Q: What does MEAM (force field) give for Fe5Mn in P6/mmm?
A: The volume per atom is 12.0 Å³ per atom.

Q: What does PBEsol give for a (10-10) film of Sc3RhAl3Sn2 (about 12 Å thick (on the ordered crystal's own axes), with Lu for the outermost Sc)?
A: The electronic DOS in a window of about ±0.2 eV centered on the Fermi energy is 0.532 states/eV per atom.

Task: estimate the r²SCAN result for P incorporated on the S sublattice (site 3 of 3) in S2Se2SnTi in Cm (1 out of 12).
Answer: a-axis lattice constant 13.55 Å, b lattice parameter 7.193 Å, c-axis lattice parameter 7.941 Å, mean dopant–neighbour distance over the 3 closest atoms 2.373 Å and ΔV_atom/V_atom 7.878 %

Q: What does SG4 give for Nb incorporated on the Mo sublattice (site 3 of 4) in Mo3Ta in P-1 (1 out of 24) (remark: doubtful: it includes the strain energy of another functional's geometry)?
A: The ΔE_sub is 0.04 eV.

Q: What does AM05 give for Cu2MgS4Ti in I-4 (remark: doubtful)?
A: The average electron effective mass is 1.35 mₑ.

Task: estimate the BEEF-vdW result for Ca4Sr3Zn in P4/mmm.
Answer: calculated bandgap energy 0.00 eV

Task: estimate the r²SCAN result for ordered GaSb0.25As0.75 in Amm2.
Answer: alloy formation enthalpy from the P42/mnm parent compounds GaAs and GaSb 26.25 meV atom⁻¹

Task: estimate the r2SCAN+rVV10 result for FeNi4 in R-3m.
Answer: electronic DOS in a window of about ±0.4 eV centered on the Fermi energy 1.001 states/eV per atom, spin polarization near the Fermi level -72.05 % and largest local spin magnetic moment μ_spin 2.888 μB